DFT results

HSE gives Zr on In's site in InAl7N8 (Cm) (an ordered alloy, with the pure elements as reservoirs) (remark: a lower state may be missing; a hybrid suits this metal reservoir poorly; not checked against measurements) a defect formation enthalpy with the Fermi energy at midgap of -3.26 eV, a thermodynamically stable charge state at EF = E_VBM + Eg/2 of 1 e and a formation energy E_f of the defect with charge +1 for a Fermi level at the top of the valence band of -5.53 eV.
r2SCAN+rVV10 with HSE06 band edges predicts that Ge on Hf's site in 1T-HfS2 (P-3m1) (with the pure elements as reservoirs) (remark: not checked against measurements) has a defect formation enthalpy with the Fermi energy at midgap of 5.31 eV and a thermodynamically stable charge state at EF = E_VBM + Eg/2 of 0.00 e.